DFT results

a-HfO<sub>2</sub> (6.7 OH/nm²), tetrakis(dimethylamido)hafnium adsorbed on a full inhibitor layer of 2,2,6,6-tetramethyl-3,5-heptanedione (enol) (bound by Hthd + OH* → C11H19O2* + H2O; 1.7 per nm²), 1.19 nm² cell
functional: transition-state theory on HSE06-D3(BJ)//r2SCAN+rVV10
remark: not checked against measurements; one patch of a glass that a learned potential made; with estimated vibrations
lg(k<sub>des</sub>/s⁻¹), molecular desorption, T = 150 °C: 12.1

Ti(NMe2)4 adsorbed on hydroxylated hexagonal La2O3(0001), with 10.0 OH per nm², coverage 0.83 per nm², intact
functional: RPBE-D3//r2SCAN+rVV10
remark: not checked against measurements; one of several forms of this termination; the surface is metastable, as it has a lower form
adsorption energy (negative if bound): -1.28 eV

SiO2 on the polar faces of 4H-SiC, C atom (bonded to 1 H at 1.09 Å and 3 Si at 1.99 to 2.01 Å; 0.5 Å into the amorphous SiO2 from the interface at the Si face (0001) of 4H-SiC) in a stack
functional: HSE06 ΔSCF
remark: atoms' shifts narrowly missed their lab check; one small model of the interface; includes this model's interface dipole
core-level shift (CLS) of C 1s from its mean binding energy at interior sites of the 4H-SiC: 0.44 eV

elementary step SiH<sub>3</sub>SiH<sub>2</sub>SiH<sub>2</sub>* + * → SiH<sub>2</sub>SiH<sub>2</sub>* + SiH<sub>3</sub>* on Si-terminated TaSi<sub>2</sub>(10-12)
functional: RPBE//rev-vdW-DF2
remark: not checked against measurements; an adsorbate has partly split
ΔE of reaction with adsorbates at infinite separation: -0.74 eV